{"formula": "4H-SiC", "sg": "P63mc, #186", "case": "substitutional Al impurity at the Si site next to interstitial O, 4H host, defect of charge -1 at the Si site having 4 C atoms between 1.88 and 1.89 Å away", "xc": "DFT (r2SCAN)", "remark": "such values missed their lab check", "initial-state shift in C 1s core-electron binding energy (ΔCEBE) from its perfect-crystal value, for a single atom 1.9 Å from the defect center [eV]": -1.56, "ΔEB(C 1s) relative to the perfect crystal (initial state, mean of 2 atoms 2.1 Å from the defect centre) [eV]": -1.12, "initial-state shift in C 1s core-electron binding energy (ΔCEBE) from its perfect-crystal value, for a single atom 2.2 Å from the defect center [eV]": 0.46, "initial-state shift in C 1s core-electron binding energy (ΔCEBE) from its perfect-crystal value, for a single atom 3.2 Å from the defect center [eV]": -1.02, "ΔEB(C 1s) relative to the perfect crystal (initial state, mean of 2 atoms 3.4 Å from the defect centre) [eV]": -0.33}